First-principles data

HSE06 gives P at the Si position paired with B at the Si position in β-Si3N4 (P6_3/m) (charge -1, spin 1/2, about C1 symmetry, nucleus: Si with 4 N at 1.72 to 1.74 Å, 3.15 Å from the atom with the most spin) (remark: this charge is never the stable one; the isotropic part lacks core polarization) a principal ²⁹Si hyperfine value (smallest in size) of -83.7 MHz, a principal ²⁹Si hyperfine value (middle in size) of -84.1 MHz and a principal ²⁹Si hyperfine value (largest in size) of -98.5 MHz.

HSE06 gives a Si vacancy paired with N at the C position in 4H-SiC (4H polytype, charge 0, spin 3/2, on the hexagonal site of C and the quasi-cubic site of Si, about Cs symmetry, nucleus: Si with 4 C at 1.85 to 1.89 Å, 1.85 Å from the atom with the most spin, mean of 4 alike) (remark: a state with opposed spins is lower; not HSE06's ground state; the isotropic part lacks core polarization) a principal ²⁹Si hyperfine value (smallest in size) of 10.4 MHz, a principal ²⁹Si hyperfine value (middle in size) of 10.8 MHz and a principal ²⁹Si hyperfine value (largest in size) of 11.4 MHz.

HSE06 gives interstitial C paired with Ge on a lattice site in diamond cubic Si (charge -1, spin 1/2, about Cs symmetry, nucleus: Si with 1 C at 1.80 Å, 2 Si at 2.32 Å and 1 Ge at 2.47 Å, 3.02 Å from the atom with the most spin) (remark: the isotropic part lacks core polarization) a principal ²⁹Si hyperfine value (smallest in size) of -65.5 MHz, a principal ²⁹Si hyperfine value (middle in size) of -66.3 MHz and a principal ²⁹Si hyperfine value (largest in size) of -69.7 MHz.

HSE06 predicts that N at the O position paired with As at the Si position in quartz (SiO2) (P3_221) (charge -1, spin 1/2, about C1 symmetry, nucleus: Si with 4 O at 1.60 to 1.63 Å, 3.08 Å from the atom with the most spin) (remark: this charge is never the stable one; the isotropic part lacks core polarization) has a principal ²⁹Si hyperfine value (smallest in size) of 9.68 MHz, a principal ²⁹Si hyperfine value (middle in size) of 11.7 MHz and a principal ²⁹Si hyperfine value (largest in size) of 12.7 MHz.

HSE06 predicts that C on N's site next to C on N's site in Si2N2O (Cmc21) (charge +1, spin 1/2, about C1 symmetry, nucleus: Si with 1 O at 1.59 Å, 1 N at 1.70 Å and 2 C at 1.82 to 1.84 Å, 1.82 Å from the atom with the most spin) (remark: this charge is never the stable one; the isotropic part lacks core polarization) has a principal ²⁹Si hyperfine value (smallest in size) of 10.7 MHz, a principal ²⁹Si hyperfine value (middle in size) of 14.0 MHz and a principal ²⁹Si hyperfine value (largest in size) of 16.5 MHz.

HSE06 predicts that interstitial F paired with a Ge vacancy in zinc-blende SiGe (an ordered alloy, charge -2, spin 1/2, about Cs symmetry, nucleus: Si with 4 Ge at 2.40 to 2.42 Å, 6.27 Å from the atom with the most spin, mean of 2 alike) (remark: the isotropic part lacks core polarization) has a principal ²⁹Si hyperfine value (smallest in size) of -11.1 MHz, a principal ²⁹Si hyperfine value (middle in size) of -11.4 MHz and a principal ²⁹Si hyperfine value (largest in size) of -17.8 MHz.